First-principles data

formula; theory; remark; shortest Ti–Si bond length between adsorbate and surface [Å]; shortest adsorbate-surface Ti-Ti bond length [Å]; shortest C–Ti bond length between adsorbate and surface [Å]; shortest H–Ti bond length between adsorbate and surface [Å]; maximum Ti-C bond length within the adsorbate [Å]; longest C–C bond in the adsorbed species [Å]
Ti(CH3)Cp2 adsorbed on Si/Ti-terminated C54-TiSi2(131) (axes a < b < c); rev-vdW-DF2; an adsorbate's ring lies on the surface, and has nearly left its metal; 2.64; 3.03; 2.23; 2.04; 2.55; 1.44